optB88-vdW//r2SCAN+rVV10 gives the reaction Mo(CO)6 → Mo(CO)5* + CO* on clean Cu(111) (simulation cell cross-section 0.88 nm²) (remark: not checked against measurements) a reaction energy (from the separated reactants to the adsorbed products) of -1.16 eV.

rev-vdW-DF2 gives the elementary step MoO(OH)Br<sub>2</sub>* + * → MoOBr<sub>2</sub>* + OH* on Mo(110) (remark: this method puts whole depositions too far uphill) a reaction energy (each species adsorbed separately) of -0.02 eV.

r2SCAN+rVV10//rev-vdW-DF2 gives c-[C(CHCH)CCHCHCH]* + O* → c-[C(CCH)CCHCHCH]* + OH* on Ir(211) (remark: not checked against measurements) a reaction energy (each species adsorbed separately) of -0.17 eV.

rev-vdW-DF2 predicts that the reaction Ru(dmpd)* + O* → Ru* + CH3C(CH2)CHC(CH3)CH2O* on Ru(0001) (dmpd: 2,4-dimethylpentadienyl) (remark: this method puts whole depositions too far uphill) has a reaction energy (each species adsorbed separately) of 0.80 eV.

rev-vdW-DF2//r2SCAN+rVV10 gives the reaction [C6H4N3]* + MoO2Cl2 → Cl* + [C6H4N3]MoO2Cl at a full inhibitor layer of benzotriazole (bound by benzotriazole + OH* → C6H4N3* + H2O; 2.1 per nm²), less one molecule per cell, on amorphous SiO<sub>2</sub> with 4.1 OH per 100 Å² of surface (simulation cell cross-section 1.45 nm²) (remark: not checked against measurements; one patch of a glass that a learned potential made; the reference layer relaxed to a lower form; the slab has a lower form) a reaction energy (from the separated reactants to the adsorbed products) of -0.21 eV.

r2SCAN+rVV10//rev-vdW-DF2 gives the elementary step Co(CH<sub>3</sub>)Cl* + H* → CoCl* + CH<sub>4</sub>* on Al/Co-terminated CoAl(110) (remark: this method puts whole depositions too far uphill; the energy of spin polarization is rev-vdW-DF2's; the program warned about an electronic state; the slab's lower magnetic state isn't used) a reaction energy (each species adsorbed separately) of 0.30 eV.

r2SCAN+rVV10 gives the reaction MoO2(acac)2 → MoO2(acac)* + acac* (MoO2(acac)2 = bis(acetylacetonato)dioxomolybdenum) on clean W(110) (simulation cell cross-section 1.48 nm²) (remark: not checked against measurements; other bonds change too) a reaction energy (from the separated reactants to the adsorbed products, with the surface annealed) of -6.48 eV.

optB88-vdW//rev-vdW-DF2 predicts that bond cleavage in adsorbed CH<sub>2</sub>NH yielding CHNH* + H* on the Mo/Si termination of tetragonal MoSi<sub>2</sub>(110) (remark: not checked against measurements) has a reaction energy (each species adsorbed separately) of -0.06 eV.

optB88-vdW//rev-vdW-DF2 gives CHCHCHCHCHCH(ads) → CHCHCHCHCHC(ads) + H(ads) on Al-terminated γ-TiAl(110) (remark: not checked against measurements) a reaction energy (each species adsorbed separately) of -0.62 eV.

optB88-vdW//rev-vdW-DF2 predicts that the reaction Ti(CH3CH(CH3)O)2(NH3)* → Ti(CH3CH(CH3)O)2(NH2)* + H* on N/Ti-terminated TiN(100) (remark: this method puts whole depositions too far uphill) has a reaction energy (each species adsorbed separately) of -0.40 eV.

optB88-vdW//rev-vdW-DF2 gives I loss from cyclic CH(SiI<sub>3</sub>)CHCHCHCH* to cyclic CH(SiI<sub>2</sub>)CHCHCHCH* and adsorbed I on Si-terminated Mo<sub>3</sub>Si(110) (remark: not checked against measurements) a reaction energy (each species adsorbed separately) of -0.89 eV.

RPBE//rev-vdW-DF2 gives the dissociation of adsorbed CHCCHCHC to adsorbed CHCCH and CHC on N-terminated ε-TaN(10-11) (remark: not checked against measurements) a reaction energy (each species adsorbed separately) of -0.15 eV.

optB88-vdW//rev-vdW-DF2 predicts that H transfer from H<sub>2</sub>O* to hfac* to form Hhfac* and OH* on the Rh(111) surface (Hhfac: hexafluoroacetylacetone (enol), hfac: hexafluoroacetylacetonate) (remark: not checked against measurements) has a reaction energy (each species adsorbed separately) of 0.06 eV.

ωB97M-V//r2SCAN+rVV10 predicts that the reaction Ru(tmm)(CO)3 → Ru(tmm)(CO)2* + CO (Ru(tmm)(CO)3 = tricarbonyl(trimethylenemethane)ruthenium) at a full inhibitor layer of (dimethylamino)trimethylsilane (bound by SiMe3(NMe2) + H* → SiC3H9* + C2H7N; 2.0 per nm²) on β-Si<sub>3</sub>N<sub>4</sub>(0001) with 6.0 OH/nm² and 6.0 NH/nm² (simulation cell cross-section 1.50 nm²) (remark: not checked against measurements; the slab has a lower form) has a reaction energy (from the separated reactants to the adsorbed products) of 1.65 eV and a reaction energy (from the separated reactants to the separated products) of 1.66 eV.

r2SCAN+rVV10//rev-vdW-DF2 predicts that the reaction CH<sub>2</sub>N(a) → HCN(a) + H(a) on PtSi(011), Si termination, b < a < c axis convention (remark: not checked against measurements) has a reaction energy (each species adsorbed separately) of 0.00 eV.

r2SCAN+rVV10//rev-vdW-DF2 predicts that the reaction Ti(cyclo[CCHCHCHCHCH])(C6H6)* → Ti(C6H6)* + cyclo[CCHCHCHCHCH]* on Si-terminated C54-TiSi2(111) (remark: this method puts whole depositions too far uphill) has a reaction energy (each species adsorbed separately) of -1.03 eV.

optB88-vdW//r2SCAN+rVV10 gives the reaction [C2H3O2]* + MoCl5 → Cl* + [C2H3O2]MoCl4* at a full inhibitor layer of acetic acid (bound by AcOH + OH* → C2H3O2* + H2O; 4.5 per nm²) on hydroxylated m-ZrO<sub>2</sub>(-111) slab carrying 4.5 bridging OH per nm² (simulation cell cross-section 1.33 nm²) (remark: not checked against measurements; in the adsorbed product the ligand only bridges to the surface; other bonds change too) a reaction energy (from the separated reactants to the adsorbed products) of -0.99 eV.

optB88-vdW//rev-vdW-DF2 predicts that the reaction Co(CO)2* → Co(CO)* + CO* on Si-terminated CoSi2(111) (remark: this method puts whole depositions too far uphill) has a reaction energy (each species adsorbed separately) of -0.44 eV.

optB88-vdW//r2SCAN+rVV10 gives the reaction O-H* + Ru(EtCp)2 → O-Ru(EtCp)* + EtCpH (Ru(EtCp)2 = bis(ethylcyclopentadienyl)ruthenium) at a full inhibitor layer of acetylacetone (enol) (bound by Hacac + OH* → C5H7O2* + H2O; 3.1 per nm²), less one molecule per cell, on amorphous Ta<sub>2</sub>O<sub>5</sub> with 4.7 OH per 100 Å² of surface (simulation cell cross-section 1.27 nm²) (remark: not checked against measurements; one patch of a glass that a learned potential made; the slab has a lower form) a reaction energy (from the separated reactants to the adsorbed products) of -0.24 eV and a reaction energy (from the separated reactants to the separated products) of 1.34 eV.

r2SCAN+rVV10//rev-vdW-DF2 gives CH<sub>3</sub>CH(CH<sub>2</sub>)CH<sub>3</sub> transfer from adsorbed Al(CH<sub>3</sub>CH(CH<sub>2</sub>)CH<sub>3</sub>)3 to the Al/Sc-terminated Al<sub>3</sub>Sc(111) surface to leave adsorbed Al(CH<sub>3</sub>CH(CH<sub>2</sub>)CH<sub>3</sub>)2 (remark: this method puts whole depositions too far uphill) a reaction energy (each species adsorbed separately) of -0.48 eV.

optB88-vdW//rev-vdW-DF2 predicts that surface decomposition of CNH<sub>2</sub>* to CNH* + H* on the Al termination of RuAl(100) (remark: not checked against measurements) has a reaction energy (each species adsorbed separately) of -0.50 eV.

rev-vdW-DF2 gives the reaction SiHF3* → SiF3* + H* on Si-terminated MnP-type RhSi(011) (axes b < a < c) (remark: not checked against measurements) a reaction energy (each species adsorbed separately) of -0.94 eV.

RPBE//r2SCAN+rVV10 predicts that the etch step F2(g) → F (on a further Si and a further Si) + F (on the site's own Si), with the surface's Si-Si parted (the first reaction of F2 near the Si-Si back bond of (*Si)2SiF2; once the site has reacted with 1 HF) on (2×1)-reconstructed Si(100) carrying one H on every dimer atom (1.18 nm^2 surface supercell) (remark: not checked against measurements) has a reaction energy (from the separated reactants to the product) of -4.92 eV.

rev-vdW-DF2 gives the HI* + O* → OH* + I* step on the Ni/Si-terminated (111) facet of NiSi (remark: not checked against measurements) a reaction energy (each species adsorbed separately) of -1.38 eV.